Computed values

formula, space group, case, functional, E_ads of NH3 (HSE06+D4) [eV]
NbBO4, I41/amd, "(101) surface, slab: large", the study of adsorption in HSE06+D4 (starting from r²SCAN's structures), -1.04
W3TiCs2O12 (0001), R-3m, -, the study of adsorption in HSE06+D4 (starting from r²SCAN's structures), -1.53
tetragonal HfSrO3 (100), -, -, the study of adsorption in HSE06+D4 (starting from r²SCAN's structures), -1.35
GaScO3 (100), C2/m, -, the study of adsorption in HSE06+D4 (starting from r²SCAN's structures), -0.82
PdMnO4 (11-1), P21/c, -, the study of adsorption in HSE06+D4 (starting from r²SCAN's structures), -2.27
NiTeO4 (11-1), P21/c, -, the study of adsorption in HSE06+D4 (starting from r²SCAN's structures), -2.01
V3AlO9 (100), C2/c, -, the study of adsorption in HSE06+D4 (starting from r²SCAN's structures), -1.72
CoBa2O4 (001), P21/c, -, the study of adsorption in HSE06+D4 (starting from r²SCAN's structures), -0.78